Calculated properties

crystal & symmetry & case & theory & remark & electron affinity [eV] & lab value \\
\hline
PbMgSSe & R3m & (11-20) surface, 6.0 Å film & GGA-PBEsol & - & 3.66 & - \\
ordered In$_{0.5}$Al$_{0.5}$N & P3m1, trigonal & (11$\bar{2}$0) surface, 10.0-Å-thick slab & PBE0@PBE & - & 3.80 & - \\
Mg$_2$Cd$_3$SeTe$_4$ & Cm, monoclinic & (010) surface, 4.6-Å-thick slab & GGA-PBE & - & 3.42 & - \\
rutile GeO$_2$ & P4$_2$/mnm, tetragonal & (100) surface, 11.1-Å-thick slab & PBE+D3(BJ) & - & 6.21 & - \\
LiInO$_2$ & I4$_1$/amd, tetragonal & (110) surface, 6.1-Å-thick slab & TPSS & - & 3.60 & - \\
Ta$_2$O$_5$ & Cmmm, orthorhombic & (010) surface, 19.5-Å-thick slab & HSE06@PBE & - & 4.02 & Ta2O5 (phase not stated): electron affinity 3.3 eV \\
Sc2AlN3 & I4/mmm & (001) surface, 6.5 Å film & r2SCAN meta-GGA & - & 1.93 & - \\
rocksalt PbS & - & (001) surface, 11.8-Å-thick slab & revPBE & - & 2.97 & PbS (Fm-3m): electron affinity 4.6 eV (300 K) \\
Bi$_3$SbSeSTe$_4$ & - & neutral Sb-on-Bi antisite defect (SbBi) (next to 1 Se and 5 Te) in a sheet, simulation box of 20 atoms & GGA-PBEsol & doubtful & 4.42 & - \\
chalcopyrite AgInSe$_2$ & - & (110) surface, 13.1-Å-thick slab & r2SCAN meta-GGA & - & 4.66 & - \\
ordered Ge$_{0.5}$Si$_{0.5}$O$_2$ & I4$_1$md, tetragonal & (110) surface, 8.6-Å-thick slab & GGA-PBEsol & - & 5.42 & - \\
InGaMgO$_4$ & R3m, rhombohedral & (11$\bar{2}$0) surface, 6.8-Å-thick slab & DFT-LDA & - & 4.73 & - \\
LiGaTe$_2$ & R3m, rhombohedral & (11$\bar{2}$0) surface, 19.8-Å-thick slab & PBEsol0 & - & 4.42 & - \\
ordered Ga$_{0.5}$Al$_{0.5}$Bi & P3m1, trigonal & (11$\bar{2}$0) surface, 8.9-Å-thick slab & RPBE & - & 3.64 & - \\
TlGaPAs & R3m, rhombohedral & (11$\bar{2}$0) surface, 6.2-Å-thick slab & HSE06 hybrid DFT & - & 4.40 & - \\
Hf$_2$ZrTiS$_8$ & - & atomically thin sheet & SCAN & - & 5.48 & - \\
AuScO2 & P63/mmc & (10-10) surface, 5.6 Å film & WC & - & 3.00 & - \\
HgSbSeS$_2$ & - & atomically thin sheet & GGA-PBE & - & 4.75 & - \\
α-PbF2 & Pnma & (001) surface, 11.7 Å film & RPBE & - & 1.96 & - \\
Sb4Se3Te3 & Pm & sheet, 1 layer & PBE+D3(BJ) & - & 4.15 & - \\
WMoTe4 & Pmma & sheet, 1 layer & vdW-DF2 & - & 4.32 & - \\
BiSbTe$_3$ & P2$_1$/m, monoclinic & atomically thin sheet, 1-layer-thick film & PBE+D3(BJ) & - & 4.24 & - \\
ZrTi$_2$SnS$_8$ & P2, monoclinic & atomically thin sheet, thickness of 2 layers & r2SCAN meta-GGA & doubtful: the cells may differ in a second way, such as a distortion that only some of them made, so their differences needn't come from the stated change & 6.02 & - \\
TlYS$_2$ & R$\bar{3}$m, rhombohedral & (11$\bar{2}$0) surface, 4.0-Å-thick slab & HSE06@PBE & - & 2.66 & - \\
InGaSSe & P3m1 & sheet, 3 layers & HSE06@PBE & doubtful & 4.52 & - \\
R-Nb$_2$O$_5$ & - & (100) surface, 19.3-Å-thick slab & DFT-LDA & - & 4.86 & Nb2O5 (phase not stated): electron affinity 4.25 eV \\
Nb$_2$SeS$_3$Br$_4$ & Cm, monoclinic & atomically thin sheet, thickness of 3 layers & optB88-vdW & - & 4.39 & - \\
Ge$_2$Sc$_2$Se$_5$ & P$\bar{3}$m1, trigonal & atomically thin sheet, thickness of 2 layers & r2SCAN meta-GGA & - & 4.89 & - \\
half-Heusler YAuSn & - & (110) surface, 4.7-Å-thick slab & GGA-PBEsol & - & 3.53 & - \\
SnGe$_2$SeTe$_2$ & P3m1, trigonal & (11$\bar{2}$0) surface, 6.2-Å-thick slab & DFT-LDA & - & 4.48 & - \\
HfTiO4 & P2/c & (001) surface, 7.6 Å film & WC & - & 3.57 & - \\
Si$_3$GeSn$_2$ & Imm2, orthorhombic & (100) surface, 4.1-Å-thick slab passivated with hydrogen & GGA-PBEsol & - & 3.57 & - \\